| compound | symmetry | method | result |
|---|---|---|---|
| Sc₂NH₂ | P-3m1 | r²SCAN | ε_2^inter(3 eV) 6.1; ε_2^inter(5 eV) 4.3 |
| Pd2SbO6 | P42/mnm | r²SCAN | ε_2^inter(0.5 eV) 9.5; ε_2^inter(0.75 eV) 20; ε_2^inter(1 eV) 20; ε_2^inter(1.25 eV) 8.7; ε_2^inter(1.5 eV) 4.9; ε_2^inter(2 eV) 2.8 |
| Ca₂AgAu₇ | P-4m2 | r²SCAN | ε_2^inter(3 eV) 9.1; ε_2^inter(5 eV) 5.3 |
| La₃Al₂Ge₄ | C2/m | r²SCAN | ε_2^inter(3 eV) 13; ε_2^inter(5 eV) 6.9 |
| Fe4Ga | I4/m | r²SCAN | ε_2^inter(0.5 eV) 49; ε_2^inter(0.75 eV) 32; ε_2^inter(1 eV) 23; ε_2^inter(1.25 eV) 18; ε_2^inter(1.5 eV) 17; ε_2^inter(2 eV) 16 |
| YRuGa₅ | P4/mmm | r²SCAN | ε_2^inter(3 eV) 17; ε_2^inter(5 eV) 8.5 |
| L12 Mn₃Ir | - | r²SCAN | ε_2^inter(3 eV) 17; ε_2^inter(5 eV) 9.5 |
| BaAgAu₂Ga₂ | P-3m1 | r²SCAN | ε_2^inter(3 eV) 13; ε_2^inter(5 eV) 4.9 |
| Ag₂Au₆Sn | C2/m | r²SCAN | ε_2^inter(3 eV) 7.8; ε_2^inter(5 eV) 4.9 |
| CaY4Te5 | I4/m | r²SCAN+rVV10 | ε_2^inter(0.5 eV) 37; ε_2^inter(0.75 eV) 7.2; ε_2^inter(1 eV) 3.2; ε_2^inter(1.25 eV) 2.2; ε_2^inter(1.5 eV) 1.9; ε_2^inter(2 eV) 2.0 |
| Pd₂TiSb | P4/mmm | r²SCAN | ε_2^inter(0.5 eV) 52; ε_2^inter(0.75 eV) 54; ε_2^inter(1 eV) 31; ε_2^inter(1.25 eV) 24; ε_2^inter(1.5 eV) 21; ε_2^inter(2 eV) 16 |
| ScGaSi | C2/m | r²SCAN | ε_2^inter(3 eV) 18; ε_2^inter(5 eV) 12 |
| Ti₃MnRu₂Al₃ | P-62m | r²SCAN | ε_2^inter(3 eV) 26; ε_2^inter(5 eV) 9.0 |
| BaPt₂In | R-3m | r²SCAN | ε_2^inter(3 eV) 8.6; ε_2^inter(5 eV) 4.4 |
| Ti4Fe3Cu | P4/mmm | r²SCAN | ε_2^inter(0.5 eV) 45; ε_2^inter(0.75 eV) 34; ε_2^inter(1 eV) 27; ε_2^inter(1.25 eV) 23; ε_2^inter(1.5 eV) 24; ε_2^inter(2 eV) 21 |
| Ca3SiN | Pm-3m | r²SCAN | ε_2^inter(3 eV) 4.8; ε_2^inter(5 eV) 5.4 |
| BaSr₂Al₉ | R-3m | r²SCAN | ε_2^inter(0.5 eV) 100; ε_2^inter(0.75 eV) 81; ε_2^inter(1 eV) 50; ε_2^inter(1.25 eV) 40; ε_2^inter(1.5 eV) 32; ε_2^inter(2 eV) 25 |
| Au₂PdSn | I-4m2 | r²SCAN | ε_2^inter(3 eV) 12; ε_2^inter(5 eV) 6.3 |
| Fe4Co | C2/m | r²SCAN | ε_2^inter(0.5 eV) 39; ε_2^inter(0.75 eV) 28; ε_2^inter(1 eV) 25; ε_2^inter(1.25 eV) 24; ε_2^inter(1.5 eV) 22; ε_2^inter(2 eV) 18 |
| BaAgTe₂ | P4/nmm | r²SCAN+rVV10 | ε_2^inter(0.5 eV) 0.10; ε_2^inter(0.75 eV) 0.07; ε_2^inter(1 eV) 0.22; ε_2^inter(1.25 eV) 1.1; ε_2^inter(1.5 eV) 1.1; ε_2^inter(2 eV) 1.1 |
| AgCr2Te4 | Fd-3m | r²SCAN+rVV10 | ε_2^inter(3 eV) 10; ε_2^inter(5 eV) 6.3 |
| rock-salt gadolinium bismuthide | - | r²SCAN+rVV10 | ε_2^inter(0.5 eV) 2.6; ε_2^inter(0.75 eV) 3.0; ε_2^inter(1 eV) 15; ε_2^inter(1.25 eV) 17; ε_2^inter(1.5 eV) 15; ε_2^inter(2 eV) 14 |
| Sc2HfSe4 | Cmmm | r²SCAN | ε_2^inter(3 eV) 7.1; ε_2^inter(5 eV) 7.8 |
| LaNiCu₂Zn | Imm2 | r²SCAN | ε_2^inter(3 eV) 11; ε_2^inter(5 eV) 4.5 |
| La₃AuN | P4/mbm | r²SCAN+rVV10 | ε_2^inter(0.5 eV) 70; ε_2^inter(0.75 eV) 39; ε_2^inter(1 eV) 25; ε_2^inter(1.25 eV) 22; ε_2^inter(1.5 eV) 16; ε_2^inter(2 eV) 12 |
| Ba₃Zn₃Ge₂ | Cmcm | r²SCAN | ε_2^inter(0.5 eV) 21; ε_2^inter(0.75 eV) 20; ε_2^inter(1 eV) 18; ε_2^inter(1.25 eV) 17; ε_2^inter(1.5 eV) 19; ε_2^inter(2 eV) 15 |
| La₃CuAg₂In₃ | P-62m | r²SCAN | ε_2^inter(0.5 eV) 51; ε_2^inter(0.75 eV) 44; ε_2^inter(1 eV) 43; ε_2^inter(1.25 eV) 33; ε_2^inter(1.5 eV) 24; ε_2^inter(2 eV) 21 |
| LaSn₂Ge | P4/mmm | r²SCAN | ε_2^inter(0.5 eV) 104; ε_2^inter(0.75 eV) 67; ε_2^inter(1 eV) 41; ε_2^inter(1.25 eV) 29; ε_2^inter(1.5 eV) 24; ε_2^inter(2 eV) 20 |
| Mn₂Rh | Cmcm | r²SCAN | ε_2^inter(3 eV) 23; ε_2^inter(5 eV) 7.6 |
| BaAlSn | P-6m2 | r²SCAN | ε_2^inter(0.5 eV) 0.82; ε_2^inter(0.75 eV) 4.3; ε_2^inter(1 eV) 18; ε_2^inter(1.25 eV) 7.5; ε_2^inter(1.5 eV) 9.1; ε_2^inter(2 eV) 17 |
| MgPtZn | Cmcm | r²SCAN | ε_2^inter(0.5 eV) 54; ε_2^inter(0.75 eV) 21; ε_2^inter(1 eV) 19; ε_2^inter(1.25 eV) 24; ε_2^inter(1.5 eV) 16; ε_2^inter(2 eV) 9.3 |
| InSn₂Se₄ | I-42d | r²SCAN+rVV10 | ε_2^inter(0.5 eV) 2.7; ε_2^inter(0.75 eV) 1.5; ε_2^inter(1 eV) 1.4; ε_2^inter(1.25 eV) 2.2; ε_2^inter(1.5 eV) 7.3; ε_2^inter(2 eV) 11 |